Calculated properties

When MeCHO adsorbed on Si(100)-(2×1), with one H on each dimer atom (molecularly adsorbed at 0.85 per nm²) is calculated with r2SCAN+rVV10 (remark: at best metastable, as a reacted form is lower in r2SCAN+rVV10), the min. nonbonded d(O···Si), O in adsorbate, Si in surface is 3.12 angstrom, the largest change in d(C–C) from the free to the adsorbed molecule is -0.005 angstrom, the largest adsorption-induced change in C-O bond length is 0.005 angstrom and the largest adsorption-induced change in C-H bond length is -0.003 angstrom.